Simulation summary

WMo2S6 (Cm, no. 8), neutral Mo vacancy (site 1 of 2), 27-atom supercell / PBE+D3(BJ) / total spin magnetic moment of the cell: 0.068 μB / largest single-site spin moment (m_max): 0.011 μB
Mg2ZnS3 (P-3m1, no. 164), substitutional Au impurity at the Zn site, 1 out of 4 / DFT-PBEsol (remark: doubtful) / total spin magnetic moment of the cell: 0.323 μB / largest single-site spin moment (m_max): 0.091 μB
mullite-type Bi2Al4O9, substitutional N impurity at the O site (site 4 of 4), 1 out of 18 / PBEsol+D3(BJ) / total spin magnetic moment of the cell: 1 μB / largest single-site spin moment (m_max): 0.848 μB
Li4Nb3Mn3Te2O16 (Cm), neutral O vacancy (site 2 of 12), 28-atom cell / DFT-r2SCAN (remark: not the ground state; doubtful: the moment doesn't fit the electron count, so bands are partly filled on this k-mesh) / total spin magnetic moment of the cell: 14.5 μB / largest single-site spin moment (m_max): 4.106 μB
Cd3Ga2SnO8 (Cm, no. 8), substitutional N impurity at the O site (site 4 of 8), with 6.25% nitrogen / BLYP / total spin magnetic moment of the cell: 1.062 μB / largest single-site spin moment (m_max): 0.603 μB
La5YO9 (P3m1, no. 156), neutral La vacancy (site 5 of 5), 45-atom supercell / DFT-PBE / total spin magnetic moment of the cell: 3 μB / largest single-site spin moment (m_max): 0.145 μB
SnSiO4 (P-42_1m, no. 113), substitutional N impurity at the O site (4-fold site), with 6.25% nitrogen / DFT-PBEsol / total spin magnetic moment of the cell: 0.999 μB / largest single-site spin moment (m_max): 0.465 μB
IrPd2 (P-3m1, no. 164), substitutional Co impurity at the Ir site, 1 out of 9 / DFT-PBE (remark: doubtful) / total spin magnetic moment of the cell: 4.04 μB
AlVC2 (P6_3mc, no. 186), substitutional Si impurity at the Al site, 1 out of 8 / DFT-PBEsol (remark: doubtful) / total spin magnetic moment of the cell: 0.254 μB / largest single-site spin moment (m_max): 0.060 μB
ZnNi3O4 (R-3m, no. 166), substitutional Ga impurity at the Ni site, 1 out of 12 / DFT-r2SCAN (remark: doubtful: the moment doesn't fit the electron count, so bands are partly filled on this k-mesh) / total spin magnetic moment of the cell: 1.46 μB / largest single-site spin moment (m_max): 1.560 μB
Tl2O, substitutional N impurity at the O site in a sheet, 1 out of 12 / DFT-PBEsol / total spin magnetic moment of the cell: 1 μB / largest single-site spin moment (m_max): 0.470 μB
hexagonal LaCl3 (P6_3/m, no. 176), neutral H in an interstitial position, 24-atom supercell / DFT-PBE (remark: doubtful) / total spin magnetic moment of the cell: 0.237 μB / largest single-site spin moment (m_max): 0.076 μB
SnSi4C5 (P3m1), neutral Si vacancy (site 2 of 4), 30-atom cell / DFT (LDA) (remark: doubtful: the moment doesn't fit the electron count, so bands are partly filled on this k-mesh) / total spin magnetic moment of the cell: 1.125 μB / largest single-site spin moment (m_max): 0.142 μB
GeSi2O6 (C2), neutral Si vacancy, 36-atom cell / DFT-PBE / total spin magnetic moment of the cell: 4 μB
CaSrF4 (R-3m, no. 166), substitutional Lu impurity at the Ca site, 1 out of 4 / DFT-PBEsol (remark: doubtful) / total spin magnetic moment of the cell: 0.111 μB / largest single-site spin moment (m_max): 0.004 μB
Zn3S2Se (Cm, no. 8), substitutional Sb impurity at the S site (site 1 of 4), with 12.5% antimony / DFT-r2SCAN (remark: doubtful) / total spin magnetic moment of the cell: 0.332 μB / largest single-site spin moment (m_max): 0.086 μB